At the DFT-r2SCAN level, the Fe_Ga defect in β-gallium oxide (octahedral Ga site, charge +1, 2 unpaired electrons) shows a Fe off-site displacement Δr of 0.05 Å.